Simulation summary

Task: estimate the r2SCAN result for the Ba-Sr-Pd compound BaSr3Pd (Pm-3m) (remark: without LO-TO splitting).
Answer: top optical phonon 128 cm-1